Simulation summary

Crystal & Space group & Method & Magnetization M [Bohr magnetons per atom] \\
\hline
La$_{2}$SbCl$_{2}$ & P-3m1, no. 164 & r2SCAN+rVV10 & 0.00 \\
ordered Zn$_{2}$Hf$_{0.125}$Ti$_{0.875}$O$_{4}$ & C2/m, no. 12 & r2SCANh & 0.00 \\